Computed values

transition-state theory on ωB97M-V//r²SCAN+rVV10 gives the reaction C2F3O2* + H2 → CF3COOH + H* at a full inhibitor layer of CF3COOH (bound by CF3COOH + OH* → C2O2F3* + H2O; 3.4 per nm²) on a-SiO2 slab with 4.1 surface OH per nm² (1.45 nm² cell, gas at 10 Pa) (remark: r2SCAN+rVV10 missed its lab check on layers' densities and losses; one patch of a glass that a learned potential made; the loss may only thin the layer; the slab has a lower form) a log10(net TOF / s⁻¹) at 150 °C, without competing reactions of -22.6, a log10(net TOF / s⁻¹) at 250 °C, without competing reactions of -17.9, a log10(net TOF / s⁻¹) at 350 °C, without competing reactions of -14.7 and a log10(net TOF / s⁻¹) at 450 °C, without competing reactions of -12.4. transition-state theory on rev-vdW-DF2//r²SCAN+rVV10 gives H2 adsorbed on amorphous MoO3 with 4.1 OH per nm² (a model of molybdenum's native oxide), carrying the product of O-H* + Mo(NtBu)2(NMe2)2 → O-Mo(NtBu)2(NMe2)* + HNMe2 (1.46 nm² cell) (remark: not checked against measurements; one patch of a glass that a learned potential made) an Ea(molecular desorption, 250 °C) in the Arrhenius rate law of 0.01 eV, a decadic logarithm of the molecular desorption rate constant in s⁻¹ at 150 °C of 12.9, a decadic logarithm of the molecular desorption rate constant in s⁻¹ at 250 °C of 12.9, a decadic logarithm of the molecular desorption rate constant in s⁻¹ at 350 °C of 12.9 and a decadic logarithm of the molecular desorption rate constant in s⁻¹ at 450 °C of 12.9.